Computed values

Compound	Space group	Theory	E_form [eV per atom]
VNb4Ta3	No. 123	r²SCAN	0.0
Ru3W	No. 221	r²SCAN	0.0
Bi2CaS4	No. 166	r²SCAN+rVV10	-1.0
Zr2GaSrN4	No. 63	r²SCAN	-1.4
C15H11CuN11	No. 2	r²SCAN+rVV10	0.1
NiAgNa2O4	No. 10	r²SCAN+U	-1.0
Sc6Rh5Cu	Immm	r²SCAN	-0.9
InIrMg2	No. 123	r²SCAN	-0.3
TcBa2F8	No. 12	r²SCAN	-3.4
AlTi2Si2	No. 127	r²SCAN	-0.6
Ca2IrInC	P4/mmm	r²SCAN	-0.4
ZnCuIrFe	No. 119	r²SCAN	-0.1
AgCu4F7	Imm2	r²SCAN+U	-1.5
ordered Mg0.2Zn0.8Ag	No. 123	r²SCAN	-0.1
Ag2Ti3	No. 139	r²SCAN	0.0
Ga3Co3V2	No. 71	r²SCAN	-0.2
VAgTl2S4	No. 15	r²SCAN+rVV10	-0.7
TiTaP3O12	No. 161	r²SCAN	-2.8
NpCs5O5	No. 12	r²SCAN+U	-2.1
PuSrRb2Br8	No. 2	r²SCAN+U	-1.9
VPuLiF6	No. 163	r²SCAN+U	-3.5
CoK5O2S	No. 123	r²SCAN+rVV10	-1.2
Ba3CePu2O9	P-3m1	r²SCAN	-3.3
Ag3PdSr	No. 11	r²SCAN	-0.2